| crystal | symmetry | theory | remark | energy of mixing ΔE<sub>mix</sub> (reference states: Ti<sub>2</sub>Cu<sub>3</sub> and Ti<sub>2</sub>Ag<sub>3</sub>, both in space group I4/mmm) [meV atom⁻¹] |
|---|---|---|---|---|
| Ti4CuAg5 | Amm2 | PET-OMat-S (machine-learned potential) | doubtful: the cell and its end members may not have kept one structure | 28.82 |